Ca3RhCu [Pmmn, orthorhombic]; GGA-PBEsol (remark: without LO-TO splitting); highest zone-center phonon: 218 cm⁻¹
WCrMn4 [F-43m], Ni substituting for Cr, 1 in 4; MACE-MPA-0 (machine-learned potential); substitution energy: 0.26 eV